{"compound": "AlCu2GaS2Te2", "space_group": "C2, No. 5", "method": "HSE06", "magnetization M [μ_B/atom]": 0.00}
{"compound": "Sc2O3", "space_group": "R-3c", "method": "PBE0", "magnetization M [μ_B/atom]": 0.00}
{"compound": "CoTaTe5", "space_group": "Cmcm, No. 63", "method": "r²SCAN+rVV10", "magnetization M [μ_B/atom]": 0.00}
{"compound": "Ga4O9Sr3", "space_group": "P-1, No. 2", "method": "r²SCAN0", "magnetization M [μ_B/atom]": 0.00}
{"compound": "Sm2Cu2Cd", "space_group": "P4/mbm", "method": "r2SCAN", "remark": "4f moments left out", "magnetization M [μ_B/atom]": 0.00}
{"compound": "Ti4SnSb", "space_group": "I4mm", "method": "r2SCAN", "magnetization M [μ_B/atom]": 0.00}
{"compound": "CNbV2", "space_group": "P63/mmc, No. 194", "method": "r2SCAN", "magnetization M [μ_B/atom]": 0.00}
{"compound": "NaCdBi", "space_group": "Pnma", "method": "r²SCAN+rVV10", "magnetization M [μ_B/atom]": 0.00}